According to HSE06 + transition-state theory with r²SCAN prefactors, H interstitial defect in a low-density amorphous InGaZnO<sub>4</sub> network (5.24 g cm⁻³) (168-atom sample no. 6) (remark: a learned potential made the glass; the activation energy is too high, to judge by measurements) has a log10 of the defect's diffusivity in cm²/s (charge +1, at 100 °C) of -20.9, a log10 of the defect's diffusivity in cm²/s (charge +1, at 200 °C) of -16.8, a log10 of the defect's diffusivity in cm²/s (charge +1, at 300 °C) of -14.1 and a log10 of the defect's diffusivity in cm²/s (charge +1, at 400 °C) of -12.3.
According to r²SCAN on r²SCAN+rVV10 geometries, one N2 molecule in SiO<sub>2</sub> (amorphous, low density) (remark: not checked against measurements; the glass is a bond-switching model; in some cells one of the path's saddles is unconfirmed, so the barrier may be too low, or the top is approximate, as no saddle converged, or what the saddle joins is unconfirmed, or the barrier is only a lower bound for its path) has a barrier to permeation (highest point of the easiest path through the glass, relative to the free gas, median over 5 cells) of 0.14 eV and a barrier to diffusion (highest point of the easiest path through the glass, relative to the lowest site, median over 5 cells) of 0.22 eV.